Calculated properties

IrRh5Al8 (space group P2/m, #10) (+1.5% biaxial strain in the (001) plane) was studied in DFT-PBEsol, where its electronic DOS in a window of about ±0.4 eV centered on the Fermi energy equals 0.433 states/eV per atom, its strain energy per atom equals 5.801 meV/atom and its average in-plane stress (tensile positive) equals 4.148 GPa.
Y2Mg3Si2 (space group C2/m) was studied in DFT (r2SCAN), where its volume equals 22 Å3/atom.